First-principles data

HISS run on GaInO4Zn [P2/m, monoclinic], vacancy on the oxygen sublattice complexed with a vacancy on the oxygen sublattice, ordered-cation model, O site with local environment In×3, Zn×1, mean 2.12 Å, and O site with local environment In×3, Zn×1, mean 2.12 Å, N↑ − N↓ equivalent to 1 μB at q = +1 and 0 μB at q = 0, q = 0 not in its lowest-energy configuration but a metastable one (remark: one charge is never the lowest (negative U); such barriers missed their lab check, and real ones can be far lower) finished: classical barrier for electron capture at charge state +1 (configuration-coordinate diagram) = 0.15 eV, activation barrier for capture of an electron at charge +1, Marcus model = 0.14 eV, classical barrier for hole capture at charge state 0 (configuration-coordinate diagram) = 1.86 eV, Marcus barrier for hole capture in charge state 0 = 1.62 eV
DFT (r2SCAN) run on B4 OZn, vacancy on the oxygen sublattice complexed with a vacancy on the oxygen sublattice, total spin moment of 0 μB in the +2 charge state and 1 μB in the +1 charge state (remark: one charge is never the lowest (negative U); such barriers missed their lab check, and real ones can be far lower) finished: classical barrier for hole capture at charge state +1 (configuration-coordinate diagram) = 0.00 eV